[RPBE//rev-vdW-DF2] *CH₃C(C)CHC(CH₃)CHO → *CH₃C(C)CC(CH₃)CHO + *H over Ru(101̄1): E_TS − E_IS, with the adsorbed reactant as initial state = 0.66 eV
[rev-vdW-DF2] reaction Mo(EtCp)* → Mo* + (EtCp)* on Mo(110) (remark: this method missed its lab check): E_TS − E_IS, with the adsorbed reactant as initial state = 0.25 eV
[RPBE//rev-vdW-DF2] surface reaction RhCl(CO)_ads → RhCl_ads + CO_ads on Rh(111) with a N precoverage of 6.0 × 10¹⁴ atoms/cm², 1.01 nm² cell (remark: the layer has a lower arrangement that the search missed; the barrier may be too high, as the path starts above the reactants' lowest state; the layer rearranges into a higher form than its reference, and a lower one may exist): E_TS − E_IS, with the adsorbed reactant as initial state = 1.04 eV, activation barrier for the back reaction starting from separately adsorbed products = 0.90 eV, coverage-induced shift of the transition-state energy from its clean-surface value, both relative to the gas phase = 1.10 eV